Simulation summary

1. Hg₂Cd₂SSe₃ (R3m, no. 160), point defect Te_Se (next to 3 Cd and 1 Hg), 1 in 12: r2SCAN+D3(BJ) (remark: doubtful: it includes the strain energy of another functional's geometry) energy of substitution 0.47 eV
2. full-Heusler GaCo₂Fe, point defect Hf_Ga, 1 in 8: MACE-MPA-0 (machine-learned potential) energy of substitution 0.42 eV
3. MnB (I4₁/amd, no. 141), point defect Ni_Mn, 1 in 16: PET-OMat-S (machine-learned potential) energy of substitution 0.90 eV
4. Ti₄CP₂N (P-3m1, no. 164), point defect Sb_P, 1 in 8: DFT-PBEsol energy of substitution 2.17 eV
5. BiNb₅ (C2/m, no. 12), point defect Sb_Bi, 1 in 4: r2SCAN+SOC (remark: doubtful: it includes the strain energy of another functional's geometry) energy of substitution -1.25 eV
6. Ba2Al (I4/mmm), Pb substituting for Al, 1 in 9: PET-MAD-S 1.6 (machine-learned potential) energy of substitution -1.30 eV
7. Rb2ZnPo2 (Ibam), Ga substituting for Zn, 1 in 6: DFT-PBEsol energy of substitution 0.68 eV
8. MoTiS₃Te (P3m1, no. 156), point defect Bi_Mo (next to 6 S), 1 in 6: OFR2 (remark: doubtful: it includes the strain energy of another functional's geometry) energy of substitution 3.64 eV
9. In2AsSb (I-42d), S substituting for As, 1 in 8: SevenNet-l3i5 (machine-learned potential) energy of substitution -0.34 eV
10. Bi₂VZr₃Hf₃ (P31m, no. 157), point defect Ti_Zr, 1 in 9: DFT-HSE06 energy of substitution 0.46 eV
11. Y₂Ge (P31m, no. 157), point defect As_Ge (site 2 of 2), 1 in 9: MACE-MPA-0 (machine-learned potential) energy of substitution -0.85 eV
12. pyrite-type PdN₂, point defect Cu_Pd, 1 in 16: DFT-r2SCAN (remark: doubtful) energy of substitution 0.26 eV
13. SnGa₃Cu₄La₂ (C222, no. 21), point defect Si_Ga (5-fold site), 1 in 9: DFT-r2SCAN (remark: doubtful: it includes the strain energy of another functional's geometry) energy of substitution -0.48 eV
14. In₉Co₂Ca (P6/mmm, no. 191), point defect Fe_Co, 1 in 6: PET-OMat-S (machine-learned potential) energy of substitution 0.38 eV
15. AlGa₃P₂Sb₂ (R3m, no. 160), point defect Ge_Ga (site 1 of 3), 1 in 12: PET-OMAD-S (machine-learned potential) energy of substitution 0.97 eV
16. AgYBaTe₃ (Cmcm, no. 63), point defect Cs_Ba, 1 in 6: PET-MAD-S 1.6 (machine-learned potential) energy of substitution 2.04 eV
17. Au5Sn (R32), Hf substituting for Au (next to 10 Au and 2 Sn), 1 in 20: PET-OMAD-S (machine-learned potential) energy of substitution -1.48 eV
18. Al₅Cu₃Ir₂ (C2/m, no. 12), point defect Zn_Cu (10-fold site), 1 in 12: DFT-HSE06 energy of substitution 0.05 eV
19. La4GeTe3 (Cmmm), As substituting for Ge, 1 in 4: DFT-PBEsol energy of substitution -1.24 eV
20. SnPbSe₂ (P-1, no. 2), point defect P_Se (next to 2 Pb and 4 Sn), 1 in 12: DFT-r2SCAN (remark: doubtful: it includes the strain energy of another functional's geometry) energy of substitution 1.16 eV
21. Heusler AlCu₂Ti, point defect In_Al, 1 in 8: DFT-PBEsol energy of substitution 0.69 eV
22. BiO2 (P-1), Sc substituting for Bi (6-fold site), 1 in 12: DFT-PBEsol energy of substitution -3.77 eV
23. Nb₂TiZr₂N₅ (I4mm, no. 107), point defect O_N (next to 2 Nb and 4 Zr), 1 in 25: MACE-MPA-0 (machine-learned potential) energy of substitution -1.45 eV
24. NbTa₂CrC₄ (R3m, no. 160), point defect W_Nb, 1 in 4: DFT-HSE06 energy of substitution 1.79 eV
25. ordered In₀.₈₇₅Al₀.₁₂₅Sb (P1, no. 1), point defect Mg_In (site 7 of 7), 1 in 14: SG4 (remark: doubtful) energy of substitution -0.04 eV
26. Mo₂KO₂Cl₇ (C2/c, no. 15), point defect F_Cl (site 4 of 4), 1 in 14: DFT-PBEsol energy of substitution -1.78 eV
27. cubic perovskite SrFeO3 (Pm-3m), La substituting for Sr, 1 in 7: DFT-PBEsol energy of substitution -2.60 eV
28. HgSn₂Pb₂S₅ (Cm, no. 8), point defect Br_S (site 5 of 5), 1 in 15: r2SCAN+rVV10 (remark: doubtful) energy of substitution 0.16 eV
29. PbTi3O7 (P21/m), In substituting for Ti (site 3 of 3), 1 in 12: DFT-HSE06 (remark: doubtful: it includes the strain energy of another functional's geometry) energy of substitution 7.11 eV
30. Rh₄MgCa₂As₃ (P-4m2, no. 115), point defect P_As (4-fold site), 1 in 12: MACE-MPA-0 (machine-learned potential) energy of substitution -0.27 eV
31. BaLa2O4 (Fd-3m), Hf substituting for La, 1 in 8: vdW-DF (remark: doubtful: it includes the strain energy of another functional's geometry) energy of substitution 1.16 eV
32. ZnHg₅S₃Se₃ (P3m1, no. 156), point defect Cl_S (site 3 of 3), 1 in 9: PET-OMat-S (machine-learned potential) energy of substitution -0.75 eV